Computed values

Task: estimate the r2SCAN+rVV10 result for WF6 on clean α-MoO3(010) (coverage 0.77 × 10¹⁴ cm⁻², molecular state).
Answer: closest nonbonded contact between adsorbate F and surface Mo 3.38 Å and largest adsorption-induced change in W-F bond length 0.017 Å